We ran r2SCAN+rVV10 on the (210) surface of TaThGe2 (Pnma) and found that its workfunction is 3.90 eV.

When indium at the magnesium position in ordered Mg0.25Zn0.75S (P-43m) is calculated with the study of a defect (r2SCAN, against HSE06's band edges, with one trapped carrier's self-interaction removed), the defect formation energy at mid-gap under the most favorable growth conditions is -0.13 eV.

We ran r²SCAN on GaRuO4 (P2/c) and found that its bulk modulus B0 is 223 GPa.

We ran HSEsol on Pt7GeS8O32 (P-1) and found that its net spin moment is 0.00 μ_B/atom.

We ran r2SCAN+rVV10 on BGGSe (P1) and found that its formation energy per atom is -0.99 eV per atom.

When CdBiO3 (R3) is calculated with HSE, the theoretical band gap is 1.80 eV.

We ran HSE on Ti2Sc2O7 (I-4) and found that its theoretical band gap is 4.43 eV.

When Sn3Te4 (R-3m) (scheme: MBD-FI, parts: layers) is calculated with HSE06+MBD-FI (on r2SCAN+rVV10's structures), the interlayer binding energy (HSE06+MBD-FI) is 19.5 meV Å⁻².

We ran the RPA on formation and cohesion (on r2SCAN's orbitals) on B2 FeCo (Pm-3m) and found that its RPA cohesive energy is 4.34 eV per atom.

When kesterite ZnAg2GeSe4 is calculated with HSE06+D3, the theoretical direct gap Eg^dir is 1.38 eV, the theoretical band gap including spin-orbit coupling is 1.32 eV, the volumetric mass density is 5.81 g/cc and the energy above the convex hull of competing phases is 1 meV atom⁻¹.

We ran r²SCAN on VLuO3 perovskite and found that its formation energy per atom is -3.27 eV per atom.

When GaZr16Si7 (I422) is calculated with r²SCAN, the volumetric mass density is 6.12 g/cc, the energy above the convex hull of competing phases is 0 meV atom⁻¹, the cohesive energy (E_coh) is 6.06 eV per atom and the total DOS at the Fermi energy is 0.49 per eV per atom.

We ran r2SCAN+rVV10 on Re5Ta6Ti (P4/mmm) and found that its surface energy of the most stable facet and termination is 3.17 J m-2 and its electron work function for the energetically most favorable surface orientation and termination is 4.84 eV.

We ran r²SCAN on the (113) surface of ZnCeGeO (P4/nmm) and found that its workfunction is 3.43 eV.

We ran r2SCAN+rVV10 on Al3Pd4La2 (Cmce) and found that its volumetric mass density is 7.60 g/cc, its energy above the convex hull of competing phases is 27 meV atom⁻¹, its cohesive energy (E_coh) is 5.02 eV per atom and its total DOS at the Fermi energy is 0.62 per eV per atom.

When BaCu2Te2 (Pnma) is calculated with r2SCANh, the formation energy per atom is -0.95 eV per atom.

We ran r²SCAN on CuY4Te3 (Cmcm) and found that its theoretical band gap is 0.00 eV.

When gold at the copper position in GaCuTeSe (I212121) is calculated with the study of a defect (r2SCAN+rVV10, against HSE06's band edges), the defect formation energy at mid-gap under the most favorable growth conditions is 0.47 eV.

We ran r2SCAN+U on Ta2CoMg2O8 (C2/c) and found that its theoretical direct gap Eg^dir is 3.54 eV.

We ran r2SCAN+rVV10 on Ba9Y2Si6O24 (R-3) (remark: with most of the surface rearranged) and found that its elongation of the equilibrium morphology is 1, its Wulff shape flatness is 1.13, its proportion of the equilibrium particle surface occupied by the dominant facet type is 53 %, its ⟨γ⟩_Wulff is 1.09 J m-2 and its energy of formation for a particle 5 nanometres in size is -3.253 eV per atom.

We ran r²SCAN on the (100) surface of Th4Si3S (I4/mmm) and found that its r²SCAN adsorption energy of H is -0.20 eV, its ΔE_NH2* (r2SCAN) is -0.72 eV and its difference in adsorption energy (H minus NH2) at the r2SCAN level is 0.52 eV.

We ran the study of adsorption in BEEF-vdW (on RPBE's structures) on the (100) surface of ordered Zr0.25Ti0.75N (Pm-3m) and found that its Bayesian error estimate σ for the adsorption energy of oxygen (BEEF-vdW) is 0.37 eV.

When the (10-1) surface of Sr16SbSi7O32 (P1) is calculated with r²SCAN (remark: perhaps lowered by a distortion), the surface energy per unit area is 0.89 J m-2.

When LaB2O4Cl (P-1) is calculated with r²SCAN, the volumetric mass density is 3.99 g/cc, the energy above the convex hull of competing phases is -10 meV atom⁻¹ and the cohesive energy (E_coh) is 6.55 eV per atom.